[HISS] H2O impurity (one molecule, intact or as two OH) in underdense amorphous InGaZnO4 (5.53 g/cm³), at a site beside a void where it rests at charge 0 as two hydroxyls, with O bonded to Ga at 1.87 Å, Zn at 1.94 Å, and O bonded to Zn at 2.02 Å, Zn at 2.02 Å, In at 2.42 Å, Fermi level at the conduction band minimum, against water vapour (remark: a learned potential made the glass; not checked against measurements, and a related check on crystals missed; without dispersion; one site in one model): E_f (q = 0) = -0.97 eV
[RPBE//rev-vdW-DF2] cyclo[CCCH(O)CCHCH]* on Mo(111) (remark: the same calculation in rev-vdW-DF2 missed its lab check): formation energy E_f with respect to gaseous H2O, CH4 and H2 = 8.59 eV
[rev-vdW-DF2] star-C4 adsorbed on Al/Rh-terminated RhAl(110), star-C4: three bare carbon atoms around a fourth (remark: this method missed its lab check): formation energy (reference species: CH4(g), H2(g)) = 9.90 eV
[RPBE//rev-vdW-DF2] adsorbed SiH3SiH on Co/Si-terminated CoSi(100) (remark: the same calculation in rev-vdW-DF2 missed its lab check): formation energy (reference species: SiH4(g), H2(g)) = -1.11 eV